[r2SCAN] Co3PtNi2 (P3m1), (11-20) facet, 7.7 Å slab: density of states within about 0.2 eV of the Fermi energy = 0.875 states/eV per atom, degree of spin polarisation around EF = -65.08 %, largest local magnetic moment (spin contribution) = 2.147 Bohr magnetons